Computed values

Q: What does DFT-PBEsol give for the (010) facet of monoclinic Ge1 Mo1 Si5 W2 (Cm) (film thickness 9.1 Å)?
A: The mean distance to the closest neighbouring atom is 2.533 Å, the z_max − z_min of the slab's atomic positions is 7.327 Å and the shortest interatomic distance is 2.482 Å.

Q: What does DFT-PBEsol give for the (0001) surface of Mn3Sn (P63/mmc) (6.4 Å film)?
A: The surface energy σ is 1.95 J m⁻².

Task: estimate the DFT-HSE06 result for Ga substituting for Pb in Pb2HfTiO6 (P4mm) (1 in 6).
Answer: theoretical highest occupied to lowest unoccupied eigenvalue gap 1.849 eV, total spin magnetic moment of the cell 1 μ_B and largest single-site spin moment (m_max) 0.169 μ_B

Q: What does DFT-PBE give for the (001) facet of cubic Al12 W1 (Im-3) (film thickness 3.8 Å)?
A: The DOS near E_F (about ±0.2 eV) is 0.558 states/eV per atom.

Task: estimate the r2SCAN+SOC result for N_B in CrB-type NbB (1 out of 14).
Answer: DOS near E_F (about ±0.4 eV) 0.267 states/eV per atom

Q: What does PET-OMAD-S (machine-learned potential) give for the (010) surface of GeSi2N4 (P21/m) (4.4 Å film)?
A: The surface energy σ is 2.66 J m⁻².

Task: estimate the DFT-PBE result for orthorhombic Bi1 F12 K2 Sb1 (Cmmm).
Answer: theoretical bandgap energy 2.82 eV

Task: estimate the HSE06@PBE result for the (110) facet of zinc-blende InP (film thickness 4.2 Å).
Answer: theoretical minimum vertical band gap 2.470 eV
When bulk InP (sphalerite, F-43m) is measured, the band gap is 1.35 eV (at Γ).